Computed values

Compound; Symmetry; System; Theory; Remark; Result
SiHCl3 + SiH2 → SiH2ClSiHCl2 (insertion, gas phase); -; -; ωB97M-V//ωB97X-D3(BJ); -; "reaction enthalpy ΔH_r (298 K) -207.0 kJ mol⁻¹; reaction Gibbs free energy (T = 100 °C, p = 1 bar) -154.9 kJ mol⁻¹; reaction Gibbs free energy (T = 200 °C, p = 1 bar) -140.2 kJ mol⁻¹; reaction Gibbs free energy (T = 300 °C, p = 1 bar) -125.4 kJ mol⁻¹; reaction Gibbs free energy (T = 400 °C, p = 1 bar) -110.7 kJ mol⁻¹"
N at the Σ5 (210)[001] symmetric tilt grain boundary in bcc W; -; one solute atom per 0.90 nm²; RPBE; the same calculation in r2SCAN missed its lab check; minimum segregation energy over all sites, relative to an interstitial site in bulk W (negative if bound) -2.76 eV
fcc Ir(111)/rocksalt TaN(001)/fcc Ir(111) heterostructure with a TaN thickness of 4 atomic planes; -; layers named in order from the bottom, domain matching 15:10:15 in surface cells, strain within 1.5%, close-packed rows offset in azimuth by 4° then 4° relative to the preceding layer, one lead twinned relative to the other; r2SCAN; an idealized interface; "interface spacing between the bottom Ir and TaN 2.57 Å; smallest iridium-nitrogen distance between the lower Ir and the TaN 2.92 Å; smallest iridium-tantalum distance between the lower Ir and the TaN 2.38 Å"
rock salt GaN with Si on 12.5% of the cation sites and compensating vacancies on 4.17% of the cation sites; -; stress-free, one quasi-random Ga40Si6N48 cell; PBEsol; the same calculation in HSE06 missed its lab check; calculated bandgap energy (counting any defect levels) 0.79 eV
SiH2Cl2/NiAl(110) adsorption system with a bare substrate; -; non-dissociative adsorption, θ = 1.08 nm⁻²; r2SCAN+rVV10; partly dissociated, with a bond stretched by over 18%; "net charge of the adsorbed species by Bader partitioning -0.34 e; ΔWF on adsorption 0.10 eV"
dissociative ionization of gaseous BaBr by electron impact to form Ba⁺ + Br + 2 e⁻; -; -; r2SCAN-D4//ωB97X-D3(BJ); not checked against measurements; thermochemical threshold at 0 K 9.38 eV
OH-covered wurtzite CoO(0001) (5.7 bridging OH/nm²) as a model for the native oxide on Co; -; "reaction [C2H3O2]* + Ru(tmm)(CO)3 → [C2H3O2]Ru(tmm)(CO)2* + CO (Ru(tmm)(CO)3 = tricarbonyl(trimethylenemethane)ruthenium) at a full inhibitor layer of acetic acid (bound by AcOH + OH* → C2H3O2* + H2O; 5.7 per nm²), supercell area of 1.40 nm²"; HSE06-D3(BJ)//r2SCAN+rVV10; "not checked against measurements; an unconfirmed saddle"; "TS energy relative to separated reactants 1.84 eV; E_a from the adsorbed state 2.27 eV"
MnP-type PdGe; Pnma; r2SCAN structure, axes b < a < c; r2SCAN + spin-orbit coupling + Boltzmann transport with a constant mean free path; the same calculation in r2SCAN missed its lab check; "apparent charge-carrier density from the modulus of the mean Hall constant at 295 K 5.29 ×10²² cm⁻³; μ_H/λ at 295 K (mean free path λ in nm) 0.769 cm² V⁻¹ s⁻¹"
a-InGaZnO4 at a low density of 4.75 g/cm³; -; "O vacancy holding two H (charge +1; as H2; the missing O was bonded to 1 Ga and 2 Zn; nearest metals Ga at 1.8 Å, Zn at 2.6 Å, Zn at 2.8 Å, In at 3.1 Å and Ga at 3.7 Å)"; HSE06 on r2SCAN geometries; "not checked against measurements; a learned potential made the glass; the structure isn't a minimum in HSE06; this form is never the stable one in HSE06"; "RMS field spread σ_B of the whole In, Ga and H EPR hyperfine pattern about its center of gravity 121.3 mT; standard deviation of the complete electron paramagnetic resonance line shape from hyperfine coupling to all indium, gallium and hydrogen nuclei but the single largest contributor 2.6 mT; PR_spin (fraction of cell, ≈170 atoms) 0.022"
initially bare Si(100), with buckled dimers (p(2×2)), after adsorbing 5.1 Br per nm²; -; 1.18 nm² cell; r2SCAN+rVV10; -; "initial mean Bader charge of surface Si later bonded to 1 added Br -0.02 e; average Bader charge on surface Si atoms with 1 added Br, after surface modification 0.63 e; initial mean bond distance to back-bonded Si neighbors, intact bonds, for surface Si that takes up 1 added Br 2.352 Å; avg. Si-Si back bond length, modified surface, intact bonds, surface Si with 1 added Br 2.376 Å"
wurtzite AlN; P63mc; interstitial Zn, charge +2, no free-carrier scattering, 1e20 defects/cm³; r2SCAN + T-matrix and Boltzmann transport; "this method missed its lab check on dopants that give free carriers; the defect's scattering is probably a little low"; "mode-averaged phonon-defect scattering rate at 2 THz with only the interatomic force constants (IFCs) perturbed 0.32 ns⁻¹; mode-averaged phonon-defect scattering rate at 3 THz with only the interatomic force constants (IFCs) perturbed 2.7 ns⁻¹; mode-averaged phonon-defect scattering rate at 4 THz with only the interatomic force constants (IFCs) perturbed 22 ns⁻¹; mode-averaged phonon-defect scattering rate at 6 THz with only the interatomic force constants (IFCs) perturbed 78 ns⁻¹; mode-averaged phonon-defect scattering rate at 8 THz with only the interatomic force constants (IFCs) perturbed 140 ns⁻¹; mode-averaged phonon-defect scattering rate at 12 THz with only the interatomic force constants (IFCs) perturbed 190 ns⁻¹"
non-crystalline In-Ga oxide of metal composition In:Ga = 2:1; -; O atom (bonded to 3 In and 1 Ga at 1.90 to 2.43 Å), non-defective cell, melt-quench realization 1; HSE06 on r2SCAN geometries; "such values missed their lab check; a learned potential made the glass"; ¹⁷O quadrupolar coupling constant C_Q -3.19 MHz
4H-silicon carbide; -; Ti-for-Si substitution, lowest-energy structure taken separately for each charge; HSE06; not checked against measurements; "ΔE_f (q = 0) at a hydrostatic volume change ΔV/V_0 = -1.5% 113 meV; ΔE_f (q = 0) at a hydrostatic volume change ΔV/V_0 = +1.5% -110 meV; ΔE_form (-2% biaxial strain, (001) plane, q = 0) 316 meV; ΔE_form (+2% biaxial strain, (001) plane, q = 0) -340 meV; E_form(ε = -1%) − E_form(ε = 0), uniaxial σ ∥ [100], q = 0, lowest-energy orientation 62 meV; E_form(ε = +1%) − E_form(ε = 0), uniaxial σ ∥ [100], q = 0, lowest-energy orientation -69 meV"
α-quartz SiO2(0001) (9.7 geminal silanols per nm²) with adsorbed OH; -; non-dissociative adsorption, θ = 0.70 nm⁻²; RPBE-D3//r2SCAN+rVV10; the same calculation in r2SCAN+rVV10 missed its lab check; adsorbate binding energy E_b (more negative = stronger binding) -0.28 eV
2H-molybdenum disulphide; -; N in an interstitial position; DD-RSH-CAM; -; "nearest-neighbour N–S distance, charge state 0 1.64 Å; nearest-neighbour N–S distance, charge state -1 1.65 Å"
NH2/NH-terminated amorphous Si3N4 (4.3 NH2/nm², 4.3 NH/nm²); -; tetrakis(dimethylamido)zirconium adsorbed, supercell area of 1.16 nm²; transition-state theory on rev-vdW-DF2//r2SCAN+rVV10; "not checked against measurements; one patch of a glass that a learned potential made; the slab has a lower form"; "Arrhenius activation energy of molecular desorption at 250 °C 0.89 eV; log10 of the molecular desorption rate constant in s⁻¹ at 150 °C 10.3; log10 of the molecular desorption rate constant in s⁻¹ at 250 °C 12.3"